{"formula": "alpha-quartz SiO2", "sg": "P3221", "case": "interstitial N, charge -2, spin 1/2, about C1 symmetry, nucleus: O with 2 Si at 1.60 Å, 2.87 Å from the atom with the most spin", "xc": "r2SCAN on HSE06 geometries", "remark": "this charge is never the stable one", "oxygen-17 quadrupole coupling constant (QCC) [MHz]": -5.49, "net unpaired spin inside the atomic Voronoi polyhedron [electrons]": 0.009}
{"formula": "monoclinic hafnium oxide", "sg": "P2_1/c", "case": "C-on-O substitution, charge +1, spin 1/2, on the O site with 3 Hf at a mean 2.08 Å, about C1 symmetry, nucleus: O with 3 Hf at 2.04 to 2.10 Å, 2.76 Å from the atom with the most spin", "xc": "HSE06", "remark": "the sign means little, as η is near 1", "oxygen-17 quadrupole coupling constant (QCC) [MHz]": -0.88, "quadrupolar asymmetry parameter ηQ": 0.90}
{"formula": "β-Ga2O3", "sg": "C2/m", "case": "interstitial O, charge -1, spin 1/2, about Ci symmetry, nucleus: O with 3 Ga at 1.87 to 1.93 Å and 1 O at 2.13 Å, 2.13 Å from the atom with the most spin, mean of 2 alike", "xc": "r2SCAN on HSE06 geometries", "remark": "this charge is never the stable one", "oxygen-17 quadrupole coupling constant (QCC) [MHz]": 2.79, "net unpaired spin inside the atomic Voronoi polyhedron [electrons]": 0.179}
{"formula": "wurtzite zinc oxide", "case": "C-on-O substitution, charge -1, spin 1/2, about C1 symmetry, nucleus: O with 4 Zn at 1.96 to 2.04 Å, 3.19 Å from the atom with the most spin", "xc": "r2SCAN on HSE06 geometries", "oxygen-17 quadrupole coupling constant (QCC) [MHz]": -0.21, "net unpaired spin inside the atomic Voronoi polyhedron [electrons]": 0.040}
{"formula": "alpha-alumina", "case": "N–vacancy complex (N_O–V_Al), charge -1, spin 1/2, about C1 symmetry, nucleus: O with 4 Al at 1.87 to 1.97 Å, 2.78 Å from the atom with the most spin", "xc": "r2SCAN on HSE06 geometries", "oxygen-17 quadrupole coupling constant (QCC) [MHz]": 2.30, "net unpaired spin inside the atomic Voronoi polyhedron [electrons]": 0.018}
{"formula": "magnesium oxide (MgO)", "sg": "Fm-3m", "case": "Mg-site vacancy, charge 0, spin 1, about D4h symmetry, nucleus: O with 5 Mg at 2.01 to 2.06 Å, 3.05 Å from the atom with the most spin, mean of 4 alike", "xc": "HSE06", "remark": "HSE06, which gave the structure, may spread the hole too far; the sign means little, as η is near 1", "oxygen-17 quadrupole coupling constant (QCC) [MHz]": 0.77, "quadrupolar asymmetry parameter ηQ": 0.98}
{"formula": "InGaZnO4", "sg": "P2/m", "case": "F on O's site next to N on O's site, Ga and Zn ordered in rows, charge +1, spin 1/2, on the O site with 2 Ga and 2 Zn at a mean 2.03 Å and the O site with 3 In and 1 Zn at a mean 2.12 Å, about Cs symmetry, nucleus: O with 1 Ga at 1.96 Å and 3 In at 2.19 to 2.24 Å, 2.81 Å from the atom with the most spin, mean of 2 alike", "xc": "r2SCAN on HSE06 geometries", "oxygen-17 quadrupole coupling constant (QCC) [MHz]": -1.31, "net unpaired spin inside the atomic Voronoi polyhedron [electrons]": 0.028}
{"formula": "bixbyite indium oxide", "sg": "Ia-3", "case": "Si–O complex (Si_In–O_i), charge +2, spin 1/2, on the In site with 6 O at a mean 2.19 Å, about C1 symmetry, nucleus: O with 1 O at 1.32 Å and 1 Si at 1.87 Å, part of the defect and with the most spin", "xc": "PBEsol on HSE06 geometries", "remark": "the sign means little, as η is near 1", "oxygen-17 quadrupole coupling constant (QCC) [MHz]": -13.9}
{"formula": "α-quartz germanium dioxide", "sg": "P3_121", "case": "N-on-O substitution, charge 0, spin 1/2, about C1 symmetry, nucleus: O with 2 Ge at 1.74 to 1.75 Å, 2.98 Å from the atom with the most spin", "xc": "r2SCAN on HSE06 geometries", "oxygen-17 quadrupole coupling constant (QCC) [MHz]": -7.31, "net unpaired spin inside the atomic Voronoi polyhedron [electrons]": 0.019}
{"formula": "baddeleyite (zirconia)", "case": "As-on-Zr substitution, charge -2, spin 1/2, about C1 symmetry, nucleus: O with 1 As at 1.85 Å and 2 Zr at 2.04 to 2.19 Å, 1.85 Å from the atom with the most spin", "xc": "r2SCAN on HSE06 geometries", "remark": "this charge is never the stable one", "oxygen-17 quadrupole coupling constant (QCC) [MHz]": -3.99, "net unpaired spin inside the atomic Voronoi polyhedron [electrons]": 0.064}
{"formula": "sinoite (disilicon dinitride oxide)", "case": "O–H complex (O_N–H_i), charge +1, spin 1/2, about C1 symmetry, nucleus: O with 2 Si at 1.60 to 1.65 Å, 2.34 Å from the atom with the most spin", "xc": "r2SCAN on HSE06 geometries", "remark": "this charge is never the stable one", "oxygen-17 quadrupole coupling constant (QCC) [MHz]": -5.23, "net unpaired spin inside the atomic Voronoi polyhedron [electrons]": 0.033}
{"formula": "anatase titanium dioxide", "case": "Y-on-Ti substitution, charge +1, spin 1, about D2d symmetry, nucleus: O with 3 Ti at 1.92 to 1.99 Å, 2.68 Å from the atom with the most spin, mean of 8 alike", "xc": "DD-PBE0 on HSE06 geometries", "remark": "a lower, rearranged state exists; the sign means little, as η is near 1", "oxygen-17 quadrupole coupling constant (QCC) [MHz]": 1.12}
{"formula": "ordered Hf0.5Zr0.5O2", "sg": "Pc", "case": "C-on-O substitution, polar orthorhombic phase, Hf and Zr in alternate (001) planes, charge -1, spin 1/2, on the O site with 2 Hf and 2 Zr at a mean 2.19 Å, about C1 symmetry, nucleus: O with 2 Zr at 2.02 to 2.16 Å and 1 Hf at 2.15 Å, 2.84 Å from the atom with the most spin", "xc": "r2SCAN on HSE06 geometries", "remark": "this charge is never the stable one", "oxygen-17 quadrupole coupling constant (QCC) [MHz]": 1.36, "net unpaired spin inside the atomic Voronoi polyhedron [electrons]": 0.016}
{"formula": "tetragonal strontium titanate", "sg": "I4/mcm", "case": "Sr-site vacancy, charge -1, spin 1/2, about C1 symmetry, nucleus: O with 2 Ti at 1.88 to 2.07 Å and 2 Sr at 2.65 to 2.71 Å, 2.74 Å from the atom with the most spin, mean of 2 alike", "xc": "PBEsol on HSE06 geometries", "remark": "this charge is never the stable one; some of the distortion may be the host's own; the sign means little, as η is near 1", "oxygen-17 quadrupole coupling constant (QCC) [MHz]": -0.73}
{"formula": "rutile SnO2", "sg": "P42/mnm", "case": "Al on Sn's site next to a vacancy of O, charge +2, spin 1/2, about Cs symmetry, nucleus: O with 1 Al at 2.03 Å and 2 Sn at 2.24 to 2.26 Å, with the most spin", "xc": "r2SCAN on HSE06 geometries", "oxygen-17 quadrupole coupling constant (QCC) [MHz]": -9.64, "net unpaired spin inside the atomic Voronoi polyhedron [electrons]": 0.732}
{"formula": "HfSiO4", "sg": "I41/amd", "case": "N on O's site next to a vacancy of O, charge +2, spin 1/2, about Cs symmetry, nucleus: O with 1 Si at 1.63 Å and 2 Hf at 2.14 to 2.19 Å, 2.95 Å from the atom with the most spin, mean of 2 alike", "xc": "HSE06", "remark": "the sign means little, as η is near 1", "oxygen-17 quadrupole coupling constant (QCC) [MHz]": -2.67, "quadrupolar asymmetry parameter ηQ": 0.96}
{"formula": "ZrSiO4", "sg": "I41/amd", "case": "vacancy of Si, charge -1, spin 1/2, about C1 symmetry, nucleus: O with 2 Zr at 1.95 to 1.96 Å, 2.52 Å from the atom with the most spin", "xc": "r2SCAN on HSE06 geometries", "remark": "the state is in doubt", "oxygen-17 quadrupole coupling constant (QCC) [MHz]": 0.45, "net unpaired spin inside the atomic Voronoi polyhedron [electrons]": 0.034}